{"compound": "threefold-coordinated Ge atom bonded to two Ge and one O, close to the GeO2/Ge(001) interface", "system": "0.8 Å into the Ge from interface 1", "method": "HSE", "remark": "one site in one model; this method failed its lab check on Si and SiC", "0/-1 CTL with respect to the VBM of Ge [eV]": 0.25, "energy from the 0/-1 defect level up to the conduction band minimum of germanium [eV]": 0.41, "E_t − E_v (0/-1), a-GeO2 [eV]": 3.80, "(0/-1) charge transition level below the CBM of amorphous GeO2 [eV]": 1.38}